Calculated properties

thermal ALD growth of NiSi on Ni,Si-terminated NiSi (010) (b < a < c) with CpNi(C3H5) as the first reactant and Si$_2$H$_6$ as the second, doses: 10 Pa for 2 s then 100 Pa for 10 s, with 5 s purges | a mean-field microkinetic model on r2SCAN+rVV10//rev-vdW-DF2 (worse than guessing on published processes) (remark: this model missed its lab check; growth from the precursor alone may be false; the precursor already loosens a ligand as it lands; the model has no sink for the precursor's carbon, so any that stays limits growth; saturation is unsure, as dense layers rebuild the surface; self-limited growth, off the film's composition, with solid SiC favoured) | net growth per cycle (GPC) of Ni at 300 °C 0.19 atoms/nm² | net growth per cycle (GPC) of Si at 300 °C 0.37 atoms/nm²